Calculated properties

the gas-phase reaction Y(OtBu)3 → Y(OH)(OtBu)2 + Me2C=CH2 was studied in PBE0-D3(BJ), where its absolute value of the TS imaginary frequency equals 2000 1/cm, its C-H distance of the breaking bond at the TS equals 1.397 Å, its O-C distance of the breaking bond at the TS equals 1.883 Å and its length of the incipient O-H bond at the first-order saddle point equals 1.241 Å.

Within PBE0-D3(BJ), the gas-phase reaction WHF3 → WF2 + HF is found to have an absolute value of the TS imaginary frequency of 984 1/cm, a W-H distance of the breaking bond at the TS of 1.875 Å, a W-F distance of the breaking bond at the TS of 2.158 Å and a length of the incipient F-H bond at the first-order saddle point of 1.119 Å.